According to r2SCAN+rVV10, a loss peak (mostly the O-H stretch of OH bonded to Si) in the infrared difference spectrum (after less before, reacting groups only, field normal to the surface, 20 cm-1 line width) of the step O-SiMe3* + SiH(NMe2)3 → O-SiH(NMe2)2* + SiMe3(NMe2) (earlier: SiMe3(NMe2) binds at O-H and loses NMe2 as HNMe2) on α-cristobalite SiO₂(101) surface with 4.9 single silanol groups per nm² (1.6 nm² surface cell) (remark: such values missed their lab check in r2SCAN+rVV10; the product may have lower forms) has a band position (harmonic approximation) of 3783 cm^-1.

At the r2SCAN ΔSCF on r2SCAN+rVV10 geometries level, a Si atom (bonded to 2 C and 2 Cl, and to O of the surface) of intact adsorbed SiMe2Cl2 on amorphous HfO₂ surface with OH at an areal density of 6.7 nm⁻² (0.84 nm⁻² coverage) (remark: not checked against measurements; one small patch, and a learned potential made the glass; at best metastable, as a reacted form is lower; a bond of the surface opens) shows a core-level Si 2p3/2 binding-energy shift (relative to Si bonded to 2 C and 2 Cl in gaseous SiMe2Cl2) of -1.69 eV, an initial-state part of the Si 2p3/2 shift (relative to Si bonded to 2 C and 2 Cl in gaseous SiMe2Cl2) of -0.52 eV and a final-state (screening) part of the Si 2p3/2 shift (relative to Si bonded to 2 C and 2 Cl in gaseous SiMe2Cl2) of -1.17 eV.